Computed values

formula	space group	method	mean Bader basin volume (La) [Å³]	mean Bader basin volume (Ga) [Å³]	mean Bader basin volume (Sn) [Å³]
LaGa2Sn2	Cmcm	r2SCAN	23.2	18.8	30.3